| crystal | space group | case | functional | remark | mean rate of pure mass-difference scattering of phonons by defects at 1.5 THz [ns⁻¹] |
|---|---|---|---|---|---|
| ZnInGaO4 | R3m | iron incorporated on the zinc sublattice (Fe_Zn), ordered configuration, +2 charge state, 4 unpaired spins, carrier scattering excluded, defect density 1e20 cm⁻³ | r²SCAN + T-matrix and Boltzmann transport | this method missed its lab check on dopants that give free carriers; leaves out scattering by the defect's spin or reorientation; the real, disordered material conducts heat much less well | 0.012 |